compound	space group	functional	rms thermal displacement of Ba atoms parallel to c at 298 K [Å]	u_rms,⊥c(Ba, 298 K) [Å]	rms thermal displacement of Te atoms parallel to c at 298 K [Å]	u_rms,⊥c(Te, 298 K) [Å]	rms thermal displacement of O atoms parallel to c at 298 K [Å]	u_rms,⊥c(O, 298 K) [Å]
Ba3TeO6	R-3	DFT (r2SCAN)	0.101	0.095	0.079	0.078	0.114	0.109